Simulation summary

Compound & System & Method & Remark & Result \\
\hline
β-Si3N4(0001) with 6.0 NH2 and 6.0 NH per nm² & surface N atom (bonded to 2 Si, and to Hf of the adsorbate; 1.5 Å below the adsorbate-free surface's top heavy atom) beside the adsorbed product of the step Hf-N-H* + AlMe3 → Hf-N-AlMe2* + CH4 (earlier: HfCl4 binds at N-H and loses Cl as HCl, then NH3 replaces the grafted group's Cl with NH2, releasing HCl (three times)), coverage 0.67 per nm² & HSE06 ΔSCF on r2SCAN+rVV10 geometries & its lab check passed, but had no case like this; the product may have lower forms & N 1s core-electron binding energy (CEBE) from the adsorbate-free substrate's vacuum level on a scale anchored to one measured line 399.45 eV; E$_{B}$(N 1s) − E$_{B}$(substrate N 1s) -0.99 eV \\
amorphous SiO$_{2}$ with 4.1 OH groups/nm² & N atom (in a molecule with no bond to the surface; bonded to 2 H and C; accepting an H bond from O) of intact adsorbed (3-aminopropyl)triethoxysilane, surface coverage 0.69 nm⁻² & r2SCAN ΔSCF on r2SCAN+rVV10 geometries & its lab check passed, but had no case like this; one small patch, and a learned potential made the glass; the surface is metastable, as it has a lower form & N 1s core-electron binding energy (CEBE) from the adsorbate-free substrate's vacuum level on a scale anchored to one measured line 405.07 eV \\